Q: What does DFT-r2SCAN give for Li2PdC3 (P-3m1)?
A: The volume is 12.8 Å³/atom.